Calculated properties

With r2SCAN, we obtain for a Zn atom (bonded to 5 O; 3.68 Å from the defect) at interstitial H (charge -1; as H on metal; nearest metals Zn at 1.7 Å, Zn at 1.8 Å, In at 2.2 Å, Zn at 2.5 Å and In at 3.2 Å) in glassy InGaZnO$_{4}$ (remark: such values missed their lab check; a learned potential made the glass; usually not the lowest form at this charge) a quadrupole coupling C_Q of ⁶⁷Zn of -17.9 MHz and a field-gradient asymmetry η of 0.49.